Simulation summary

[r2SCAN] As2 Ca1 Cu4 (R-3m, No. 166), +4.5% shear, axes [0001] and [1-100]: computed bandgap energy = 0.00 eV
[r²SCAN+D3(BJ)] TiAs2O6H2 (P-3), on the lattice of TiAs2O6F2 (remark: without LO-TO splitting): highest Γ-point phonon frequency = 2249 cm⁻¹